First-principles data

cubic HfPdSn (110)/antifluorite Na2O (110); r²SCAN+rVV10 with HSE06 band edges; hole barrier from HfPdSn into Na2O: 3.04 eV; electron barrier from Na2O into HfPdSn: 0.0285 eV